Computed values

| crystal | space group | system | functional | remark | result |
|---|---|---|---|---|---|
| ScTiCu4Ga2 | P4/mmm | - | DFT (PBEsol) | - | electronic density of states near the Fermi level (within about 0.2 eV) 0.635 states/eV per atom; spin polarisation of the electronic states near the Fermi level 26.13 %; max. atomic spin moment m_s 0.300 Bohr magnetons |
| Sc4C3 | I-43d | +1.5% biaxial strain in the (001) plane | PET-OMat-S+D3(BJ) (machine-learned potential) | - | strain energy 3.032 meV/atom; average in-plane stress (tensile positive) 2.269 GPa |
| manganese | P63/mmc | at 5 GPa | DFT-LDA | - | electronic density of states near the Fermi level (within about 0.2 eV) 1.333 states/eV per atom |
| TlAlPo2 | I4/mcm | +4.5% biaxial strain in the (001) plane | DFT-LDA | - | strain energy 19.32 meV/atom; average in-plane stress (tensile positive) 2.057 GPa |
| C18H14O2Se2 | P-1 | - | HSEsol | - | computed band gap 1.13 eV |
| ordered CuSn0.5Si0.5F6 | P-1 | - | SevenNet-0 (machine-learned potential) | - | heat of formation -2.26 eV per atom |
| NbCr5 | Cmmm | - | HISS | - | computed band gap 0.00 eV |
| Cd2SnS3 | P-3m1 | - | DFT (PBEsol) | - | unit cell dimension a 3.915 Å; c-axis length 9.514 Å; density ρ 5.781 g/cm^3; ⟨d_NN⟩ 2.742 Å |
| TiPt2Si6 | P-3m1 | - | DFT-LDA | - | electronic density of states near the Fermi level (within about 0.2 eV) 0.423 states/eV per atom |
| Ni2CuPb | Pmmn | - | DFT (PBEsol) | doubtful: the average over energy may be far from the value at the Fermi level itself, and can even change the other way | electronic density of states near the Fermi level (within about 0.2 eV) 0.559 states/eV per atom |
| V3In | Cmcm | - | HISS+SOC | - | cell volume per atom 15.0 Å3/atom |
| Pb5GeO8 | P-1 | -1% biaxial strain in the (001) plane | r²SCAN+rVV10 | - | longest Pb–X distance (X = first-shell neighbor) 2.539 Å; strain along the (001) plane normal 0.978 % |
| Ti10Si6C | P-31m | - | PET-OMat-S (machine-learned potential) | - | c44 110.8 GPa; polycrystalline Poisson's ratio ν (Hill average) 0.199; longitudinal sound speed in the polycrystalline material 8.229 km/s; speed of sound (shear waves, polycrystal) 5.046 km/s; θ_D from elastic constants 679.1 K |
| Ta2VWC3 | Cm | - | mTASK | - | electronic density of states near the Fermi level (within about 0.2 eV) 0.308 states/eV per atom |
| Pd2CoSn4 | C2/m | +3% biaxial strain in the (001) plane | r2SCAN meta-GGA | - | electronic density of states near the Fermi level (within about 0.2 eV) 0.460 states/eV per atom; strain energy 10.60 meV/atom; average in-plane stress (tensile positive) 2.179 GPa |
| cubic cobalt monogermanide | - | - | PBEsol+DMFT | - | maximum long-time d-shell magnetic moment in the paramagnetic phase 0.124 Bohr magnetons; largest unscreened (instantaneous) d-shell local moment 1.360 Bohr magnetons; quasiparticle mass enhancement 1/Z 1.374 |